Simulation summary

compound & space group & case & theory & remark & result & expt. \\
\hline
KLi2AcAs2 & C2/m & - & HSE06 & - & a-axis lattice constant 7.823 Å; b 4.517 Å; length of lattice vector c 8.803 Å; density ρ 4.590 g/cc; average nearest-neighbor distance ⟨d_NN⟩ 2.855 Å; average distance d_avg from Ac to the 12 nearest atoms 3.342 Å & - \\
Y2ZrN3 & P-3m1 & - & HSE06 & - & DOS within ~0.2 eV of E_F 0.162 states/eV per atom; shear modulus (VRH average) 150.9 GPa; polycrystalline Young's modulus (Hill) 363.4 GPa; elastic tensor component C11 401.2 GPa; elastic tensor component C12 104.3 GPa; elastic tensor component C13 104.7 GPa & - \\
Tl2Cu6Se3S & Cm & - & LDA & - & V/N 18 Å3/atom & - \\
LiSb3O4Cl2 & Amm2 & +2% biaxial strain in the (100) plane & r2SCAN & without LO-TO splitting & highest-frequency Γ mode without LO–TO splitting 573 cm⁻¹ & - \\
Ge3Si & Pmma & (010)-plane biaxial strain: +1.5% & GFN1-xTB (tight binding) & - & strain energy per atom 4.273 meV per atom; half-trace of the in-plane stress tensor (compression negative) 1.827 GPa & - \\
chalcopyrite magnesium silicon diphosphide & - & +3% strain along the [100] axis, no transverse cell relaxation & M06-SX & - & calculated E_g (direct) 1.995 eV & unstrained MgSiP2 (chalcopyrite, I-42d): band gap = 2.03 eV (298 K, pseudodirect, E perpendicular to c, photoconductivity) \\
Ti6HfAl & P-6m2 & (0001)-plane biaxial strain: +1% & PET-OMat-S (machine-learned potential) & without LO-TO splitting & highest-frequency Γ mode without LO–TO splitting 256 cm⁻¹ & - \\
TiNb3B4 & Cm & - & HSE06 & - & DOS within ~0.4 eV of E_F 0.205 states/eV per atom; shear modulus (VRH average) 217.5 GPa; polycrystalline Young's modulus (Hill) 515.2 GPa; Γ-point frequency of the computational cell's topmost phonon branch 669.4 cm⁻¹; ΔH_mix relative to NbB (Cmcm) and TiB (Cmcm) -18.50 meV per atom; ν_H 0.184 & - \\